WCo4Al (P-3m1)
functional: r2SCAN
atomic volume: 12 Å³/atom

Pt4Pd3Sb (I4/mmm)
functional: PET-OMat-S (machine-learned potential)
atomic volume: 16 Å³/atom

NaCl-type magnesium selenide
functional: HSE06
atomic volume: 20 Å³/atom

NaAg3ZrSe2S2 (Cmm2)
functional: r2SCAN+rVV10
atomic volume: 26 Å³/atom

FeRhPd (P4/nmm)
functional: PET-OMat-S (machine-learned potential)
atomic volume: 13 Å³/atom

ordered Cd0.25Hg0.75S0.5Te0.25Se0.25 (Amm2)
functional: r2SCANh
atomic volume: 29 Å³/atom

CsKAs3 (Fmmm)
functional: PET-MAD-S 1.6 (machine-learned potential)
atomic volume: 36 Å³/atom

AgAu3Sn (Cm)
functional: PBEsol
atomic volume: 18 Å³/atom